Computed values

Q: What does r²SCAN give for Cs2B2ZrO6 in R-3m (remark: doubtful)?
A: The orientationally averaged effective hole mass (harmonic average) is 1.765 m₀.

Task: estimate the HSE06 result for PbSnSe2 in P4/mmm.
Answer: lowest q = 0 optical phonon frequency ν_opt (minus sign if imaginary) -75.02 1/cm

Q: What does HSE06 give for Ti3Ta2NbMn3Ru3 in Cmm2?
A: The cell volume per atom is 14.2 Å3/atom.

Q: What does LAK give for rhombohedral BiFeO3 in R3c (-2% biaxial strain in the (0001) plane)?
A: The net magnetic moment μ is 0.00 μ_B/atom.
In experiments on BiFeO3 (perovskite), the saturation moment per atom is 0.01 μB (in a saturating field, 5 K, weak ferromagnetism of canted antiferromagnet, epitaxial film, SQUID magnetometry).

Task: estimate the MACE-MPA-0 (machine-learned potential) result for Mg2CdZnO4 in R3m.
Answer: ΔHf -2.03 eV/atom

Task: estimate the r²SCAN result for GaAlBiSb in Cc (+1.5% shear strain between [001] and [010]) (remark: without LO-TO splitting).
Answer: highest-frequency Γ mode without LO–TO splitting 309 1/cm

Q: What does r²SCAN give for Li2MgTiSe4 in P2/m?
A: The ΔHf is -1.37 eV/atom.

Q: What does LDA give for Ru2Si in Fm-3m?
A: The cell volume per atom is 14.1 Å3/atom.